Computed values

When the reaction O-H* + GeF4 → O-GeF3* + HF (first ligand exchange) on hydroxylated monoclinic HfO2(-111), with 2.3 terminal OH and 2.3 bridging OH per nm² (1.31 nm² cell) is calculated with HSE06-D3(BJ)//r2SCAN+rVV10 (remark: r2SCAN+rVV10 missed its lab check on barriers), the transition-state energy (relative to the separated reactants) is -1.83 eV and the reverse barrier (from the adsorbed products) is 0.68 eV. When the displacement of H2O from [Bi(NH2OH)(H2O)7]³⁺ by NH2OH to form [Bi(NH2OH)2(H2O)6]³⁺ in aqueous solution (ligand, in any protonation state: hydroxylamine) is calculated with LC-ωPBE-D3(BJ)/SMD//B3LYP-D4 with no outer waters (remark: the same calculation in ωB97M-V/SMD missed its lab check; the method's mean absolute error on like measurements is 10.4 log units), the log10 of the binding constant at 25 °C is 3.4. We ran ωB97M-V//ωB97X-D3(BJ) on RhF6 + CH3OH → Rh(CH3O)F5 + HF (gas-phase protonolysis) (remark: this method missed its lab check on activation energies; spin-contaminated; part of the path wasn't followed, so the barrier may be higher) and found that its activation enthalpy at 298 K (from separated reactants, doublet path) is 5.9 kJ/mol. We ran RPBE//rev-vdW-DF2 on the elementary step MoO2I2* → MoOI2* + O* on CH3-covered Mo(110) with 7.1 preadsorbed CH3 per nm² (A = 1.12 nm²) (remark: the saddle has no imaginary mode on a rigid slab) and found that its activation barrier from the adsorbed reactant is 0.61 eV, its energy of the transition state relative to the gas-phase reactant is 0.09 eV and its energy of the transition state less that on the clean surface, both relative to the gas is 3.73 eV. We ran HSE06 on the N_i defect in IGZO (InGaZnO4) [P2/m, monoclinic] (Ga and Zn ordered in rows, charge 0, spin 1/2, about Cs symmetry, nucleus: O with 1 N at 1.34 Å and 2 In at 2.15 Å, 1.34 Å from the atom with the most spin) and found that its principal ¹⁷O hyperfine value (smallest in size) is 15.9 MHz, its principal ¹⁷O hyperfine value (middle in size) is 18.4 MHz, its principal ¹⁷O hyperfine value (largest in size) is -86.7 MHz and its core-polarization part of the isotropic ¹⁷O hyperfine coupling is 26.8 MHz. We ran harmonic transition-state theory on optB88-vdW//rev-vdW-DF2 on dissociation of adsorbed Mo(CO)6 into adsorbed Mo(CO)5 and CO on the Si-terminated (112) surface of tetragonal MoSi2 carrying 19.4 Mo atoms per nm² (A = 1.65 nm²) (remark: the same calculation in rev-vdW-DF2 missed its lab check on clean surfaces' barriers; only an estimate, as no saddle converged; may be too fast, as any rise to the separated fragments isn't counted) and found that its log10 of the reaction probability per collision from the gas (300 °C) is 0.0. We ran PBEsol on copper dialuminide (CuAl2) [I4/mcm, tetragonal] (C16, tension ∥ [100], all other σ_ij = 0) (remark: the same calculation in r2SCAN missed its lab check) and found that its ideal tensile strength (first peak of the true stress) is 11.9 GPa. When the reaction Ge-O-H* + GaMe3 → Ge-O-GaMe2* + CH4 (next cycle's ligand exchange; following O-H* + GeCl4 → O-GeCl3* + HCl and then O-GeCl3* + H2O → O-GeCl2(OH)* + HCl and then O-GeCl2(OH)* + H2O → O-GeCl(OH)2* + HCl and then O-GeCl(OH)2* + H2O → O-Ge(OH)3* + HCl; the grafted Ge is bonded to one O of the surface) on (101)-oriented alpha-cristobalite SiO2 with a silanol number of 4.9 OH/nm2 (all single silanols) (simulation cell of area 1.63 nm²) is calculated with r2SCAN+rVV10, the highest occupied level of the slab (after the step, with any gaseous product gone, relative to vacuum) is -7.08 eV, the lowest unoccupied level of the slab (after the step, with any gaseous product gone, relative to vacuum) is -1.59 eV and the change in the cell's outward dipole (after the step, with any gaseous product gone, from the surface before the step) is 0.11 e Å. We ran r²SCAN on Zn on Si's site next to interstitial C in diamond cubic Si [Fd-3m] (net spin 0 μB at charge 0 and 1 μB at charge -1, in a metastable form at charge 0) (remark: the same atoms are lower as another defect) and found that its mass-weighted displacement ΔQ between the charge states (0/-1) is 0.76 amu^½ Å and its largest displacement of an atom between the charge states (0/-1) is 0.09 Å. When missing O atom near the interface of an Al2O3 film on Si(001) (0.5 Å into the amorphous Al2O3 from interface 2, the lower (001) face of Si against Al2O3, at a site bonded to 1 Al + 1 Si, Fermi level at the VBM of Si, against O2 molecules) is calculated with HSE06 (remark: one site in one model; includes a wider rearrangement of the stack; not converged with the cell's size; a lower structure may be missing; not checked against measurements), the formation energy (charge +2) is 5.35 eV. We ran RPBE + transition-state theory with a kT/h prefactor on a Si dangling bond (backed by two Si and one O) near the interface of HfSiO4 on Si(001) (0.7 Å into the Si from interface 1, the upper (001) face of Si against HfSiO4, total charge 0, reaction: Si• + HF → Si-F + H) (remark: one path at one site in one model; the released atom ends up bonded, not free; not checked against measurements) and found that its log10 of the zero-point-corrected forward rate per second (at 125 °C) is 4.5, its log10 of the zero-point-corrected forward rate per second (at 400 °C) is 8.2, its log10 of the zero-point-corrected reverse rate per second (at 125 °C) is -5.5 and its log10 of the zero-point-corrected reverse rate per second (at 400 °C) is 2.2. We ran r2SCAN on HSE06 geometries on the Ni_i defect in alpha-alumina [R-3c, rhombohedral] (charge -1, spin 1/2, about C1 symmetry, nucleus: Al with 5 O at 1.79 to 2.15 Å and 1 Ni at 2.18 Å, 2.18 Å from the atom with the most spin) (remark: this charge is never the stable one) and found that its quadrupole coupling eQVzz/h of ²⁷Al is -10.5 MHz and its net spin on the atom (in its Voronoi cell) is 0.027 electrons. We ran r2SCAN+rVV10//rev-vdW-DF2 on the reaction Al(CH3)3* → Al(CH3)2* + CH3* on Al-terminated γ-TiAl(110) precovered with 4.4 N(CH3)2 per nm² (1.37 nm² cell) (remark: the same calculation in rev-vdW-DF2 missed its lab check on clean surfaces' barriers; the saddle has no imaginary mode on a rigid slab; the layer rearranges into a higher form than its reference, and a lower one may exist; the slab's lower magnetic state isn't used) and found that its energy of the transition state relative to the gas-phase reactant is 0.80 eV. We ran HSE06 on r2SCAN geometries on an O atom (bonded to 1 In and 2 Ga; 3.56 Å from the defect) at an O vacancy holding two H (charge +2; as one H on metal and a hydroxyl; the missing O was bonded to 2 In and 1 Ga; nearest metals Ga at 1.9 Å, In at 2.3 Å, In at 2.4 Å, In at 3.4 Å and Ga at 3.5 Å) in indium gallium oxide (amorphous, 1 In per 2 Ga) (remark: such values missed their lab check; a learned potential made the glass; includes a lasting rearrangement of the glass) and found that its quadrupole coupling C_Q of ¹⁷O is 5.66 MHz. When the reaction Hf-O + HBr → Hf-Br + H-O of one molecule with one Hf-O bond in vitreous Hf2Si2O5N2 (reacting bond 2.24 Å, picked for a low product, attacked Hf CN(O) = 6, leaving O CN = 1 Si + 2 Hf, angles to the bond 98°/142°) is calculated with r2SCAN+rVV10 (remark: this method missed its lab check on reaction energies; a learned potential made the glass; other bonds change too; the search is unsure in glasses with a metal; the molecule splits at another bond first), the reaction energy (from the free gas and the empty glass, negative if favourable) is -1.25 eV. When N* on Al/Sc-terminated Al3Sc(111) bearing 12.1 N* per nm² (A = 1.16 nm²) is calculated with optB88-vdW//rev-vdW-DF2 (remark: the same calculation in rev-vdW-DF2 missed its lab check on clean surfaces; the surface itself rearranges; the layer rearranges into a lower form than its reference; the layer has a lower arrangement that the search missed; may include a further rebuilding of the surface), the formation energy (against NH3(g) and H2(g)) is -1.85 eV and the change in adsorption energy from the clean surface (positive if weaker) is -1.29 eV.